| formula | symmetry | system | method | result |
|---|---|---|---|---|
| cesium mercury aluminum bromide (Cs2HgAlBr6) | Fm-3m | - | r2SCAN+rVV10 | mean atomic volume 32.7 A^3/atom |
| yttrium uranium oxide (Y3U2O10) | C2/m | (1 1 1) facet | DFT-r2SCAN | surface energy σ 0.80 J/m2 |
| scandium germanide (Sc3Ge) | P4_2/n | - | DFT-r2SCAN | mean atomic volume 21.9 A^3/atom |
| V4GaC3 | P63/mmc | - | G0W0@r2SCAN | G0W0 electron lifetime at 2 eV 3.2 fs; electron IMFP at 2 eV (G0W0) 0.6 nm; electron IMFP at 5 eV (G0W0) 0.4 nm; hot-hole lifetime at 2 eV (G0W0) 8.4 fs; hole IMFP at 2 eV (G0W0) 2.55 nm |